First-principles data

We ran HSE06 on a (110)-oriented surface of MoAl (Fd-3m) (6.5 Å thick layer) and found that its N(E) within ~0.2 eV of E_F is 0.452 states/eV per atom.